Formula	Space group	Method	Remark	Energy of mixing from ScSe and ScN in the Fm-3m structure [meV/atom]
tetragonal Sc2SeN	P4/mmm, #123	LDA	doubtful: it includes the strain energy of another functional's geometry	519.3